Calculated properties

When the Ag (fcc) Sigma 21 (4$\bar{2}$1)/[11$\bar{2}$] symmetric tilt grain boundary is calculated with PBEsol (remark: the same calculation in r2SCAN missed its lab check), the grain boundary energy is 0.601 J/m². We ran PBEsol on the (210) twin in MnP-type NiSi (remark: not checked against measurements) and found that its grain boundary energy is 0.779 J/m². We ran PBEsol on the Σ5 (430)/(100)[001] asymmetric tilt grain boundary in bcc Ta (remark: the same calculation in r2SCAN missed its lab check) and found that its grain boundary energy is 1.605 J/m². We ran PBEsol on the Σ3 (55-7)/(-1-13)[1-10] asymmetric tilt grain boundary in rock-salt TiN (remark: not checked against measurements) and found that its grain boundary energy is 2.586 J/m². When the [010](102) symmetrical tilt boundary in rutile-type SnO$_{2}$ is calculated with r2SCAN (remark: not checked against measurements), the grain boundary energy is 1.473 J/m² and the excess volume per area is -0.01 Å. We ran RPBE on the Σ33 (225)[1$\bar{1}$0] STGB in CsCl-type NiAl (remark: not checked against measurements; a lower structure may exist; may depend on the cell's size) and found that its grain boundary energy is 0.842 J/m². When the asymmetric 41.0° grain boundary (1 -11 7)/(3 -3 1) (Σ57) in CsCl-type RuAl is calculated with RPBE (remark: not checked against measurements), the grain boundary energy is 1.61 J/m². We ran r2SCAN on the Σ29 (520)[001] symmetric tilt grain boundary in diamond-cubic Si (remark: not checked against measurements) and found that its grain boundary energy is 0.540 J/m² and its excess volume per area is 0.09 Å. When the Σ89 (994)[1-10] symmetric tilt grain boundary in bcc W is calculated with RPBE (remark: the same calculation in r2SCAN missed its lab check), the grain boundary energy is 2.674 J/m². When the Σ3 (22-1)/(001)[1-10] asymmetric tilt grain boundary in fluorite CoSi2 is calculated with PBEsol (remark: not checked against measurements; may include another fault beside the boundary; a lower structure may exist), the grain boundary energy is 0.806 J/m². We ran RPBE on hcp Ru asymmetric GB, 85°, (1 $\bar{1}$ 0 1)/($\bar{5}$ 6 $\bar{1}$ $\bar{7}$) (remark: not checked against measurements) and found that its grain boundary energy is 1.7 J/m². When the Σ21 (4-21)[11-2] symmetric tilt grain boundary in CsCl-type RhAl is calculated with RPBE (remark: not checked against measurements), the grain boundary energy is 1.442 J/m². When the Σ65 (740)[001] symmetric tilt grain boundary in fcc Ir is calculated with r2SCAN (remark: this method missed its lab check), the grain boundary energy is 1.933 J/m² and the excess volume per area is 0.40 Å. When the TiSi grain boundary (FeB structure type, asymmetric, 93°, planes ($\bar{1}$ $\bar{1}$ 0)/(1 4 $\bar{3}$)) is calculated with RPBE (remark: not checked against measurements; a lower structure may exist), the grain boundary energy is 1.35 J/m². When the asymmetric 61.9° grain boundary (1 -5 5)/(-7 -1 1) (Σ17) in CsCl-type IrAl is calculated with PBEsol (remark: not checked against measurements), the grain boundary energy is 1.6 J/m². When the (-201) twin boundary in monoclinic HfO2 is calculated with HSE06 (remark: not checked against measurements), the grain boundary energy is 1.493 J/m². We ran r2SCAN on the Σ7 (321)[-111] symmetric tilt grain boundary in bcc Fe (remark: this method missed its lab check; r2SCAN probably overstates its magnetism) and found that its grain boundary energy is 1.232 J/m² and its excess volume per area is 0.16 Å. We ran PBEsol on the Σ13 (431)[-111] symmetric tilt grain boundary in diamond-cubic C (remark: not checked against measurements) and found that its grain boundary energy is 3.359 J/m². We ran RPBE on the Σ43 (761)[-111] symmetric tilt grain boundary in fcc Al (remark: the same calculation in r2SCAN missed its lab check) and found that its grain boundary energy is 0.375 J/m². We ran r2SCAN on the (31-42) twin boundary in WC-type TaN (remark: not checked against measurements; a lower structure may exist) and found that its grain boundary energy is 3.222 J/m² and its excess volume per area is 0.65 Å. When the Σ83 (119)[1-10] symmetric tilt grain boundary in diamond-cubic Ge is calculated with r2SCAN (remark: not checked against measurements; a lower structure may exist; may depend on the cell's size), the grain boundary energy is 0.488 J/m² and the excess volume per area is 0.18 Å. When symmetric [1$\bar{2}$10] tilt GB on the (10$\bar{1}$3) plane in hcp Re is calculated with RPBE (remark: the same calculation in r2SCAN missed its lab check), the grain boundary energy is 0.541 J/m². When the WC-type WC (40$\bar{4}$1) twin boundary is calculated with r2SCAN (remark: not checked against measurements; a lower structure may exist), the grain boundary energy is 3.264 J/m² and the excess volume per area is 0.15 Å. When the Σ3 (111)[1-10] symmetric tilt grain boundary in rock-salt TiC is calculated with RPBE (remark: not checked against measurements), the grain boundary energy is 0.884 J/m². When the (31-41) twin boundary in hcp Zr is calculated with RPBE (remark: the same calculation in r2SCAN missed its lab check; a lower structure may exist; may depend on the cell's size; the boundary is a wide layer), the grain boundary energy is 0.524 J/m². We ran RPBE on the asymmetric 40.5° grain boundary (5 -14 3)/(-5 -13 6) (Σ23) in fcc Cu (remark: not checked against measurements) and found that its grain boundary energy is 0.85 J/m². When the asymmetric 48.2° grain boundary (5 -7 1)/(-1 -1 1) (Σ15) in fluorite AuAl2 is calculated with PBEsol (remark: not checked against measurements), the grain boundary energy is 0.85 J/m². We ran RPBE on the (10$\bar{1}$1) twin in WC-type MoP (remark: not checked against measurements) and found that its grain boundary energy is 0.838 J/m². When the Σ57 (445)[1-10] symmetric tilt grain boundary in bcc Mo is calculated with PBEsol (remark: the same calculation in r2SCAN missed its lab check), the grain boundary energy is 2.050 J/m². When the asymmetric 43.1° grain boundary (3 -15 5)/(13 -9 3) (Σ37) in L12 Al3Sc is calculated with r2SCAN (remark: not checked against measurements), the grain boundary energy is 1.19 J/m². We ran r2SCAN on the (21-34) twin boundary in hcp Ti (remark: this method missed its lab check) and found that its grain boundary energy is 0.786 J/m² and its excess volume per area is 0.07 Å. We ran RPBE on symmetric [1$\bar{2}$10] tilt GB on the (10$\bar{1}$3) plane in hcp Hf (remark: the same calculation in r2SCAN missed its lab check) and found that its grain boundary energy is 0.355 J/m².